Simulation summary

r²SCAN gives S diffusion along the Σ13 (320)[001] symmetric tilt grain boundary in fcc Cu (remark: this method missed its lab check) a segregation energy relative to the most stable site in bulk Cu (negative = favourable) of -0.88 eV.